DFT results

[sX-LDA] HfNH(110) surface in F4̄3m, 5.2 Å thick film (remark: doubtful: it includes the strain energy of another functional's geometry): surface energy per unit area = 1.88 J/m²
[PET-MAD-S 1.6 (machine-learned potential)] MgFr₂F₄(100) surface in I4/mmm, 10.5 Å thick film: surface energy per unit area = 0.35 J/m²
[PET-OMat-S (machine-learned potential)] MoNb₂Ge₆(001) surface in C222, 6.7 Å thick film: surface energy per unit area = 1.38 J/m²
[r2SCAN+D3(BJ)-ATM] SrPO3F in P21/c, (001) surface, 6.9 Å film: surface energy per unit area = 0.45 J/m²
[rMS-RPBEl] NbHfAlO₆(100) surface in P4₂nm, 7.0 Å thick film (remark: doubtful: it includes the strain energy of another functional's geometry): surface energy per unit area = 0.93 J/m²
[r2SCAN] Pd3As2 in Ibam, (010) surface, 10.2 Å film: surface energy per unit area = 0.69 J/m²
[r2SCAN+SOC] CsRbPdSe2 in Imm2, (010) surface, 15.2 Å film (remark: doubtful: it includes the strain energy of another functional's geometry): surface energy per unit area = 0.42 J/m²
[MS-B86bl] ZrSrO₃(001) surface in C2/c, 11.1 Å thick film (remark: doubtful: it includes the strain energy of another functional's geometry): surface energy per unit area = 0.75 J/m²
[HSE12] MoNb₄(110) surface in I4/m, 10.3 Å thick film (remark: doubtful: it includes the strain energy of another functional's geometry): surface energy per unit area = 2.56 J/m²
[r2SCAN] Zn₂MgS₂Se(010) surface in Imm2, 11.8 Å thick film: surface energy per unit area = 0.54 J/m²
[r2SCAN] Rh₂MnSb(100) surface in I4/mmm, 6.1 Å thick film: surface energy per unit area = 1.49 J/m²
[rMS-RPBEl] Zn₂PdTi(110) surface in F4̄3m, 6.5 Å thick film (remark: doubtful: it includes the strain energy of another functional's geometry): surface energy per unit area = 1.57 J/m²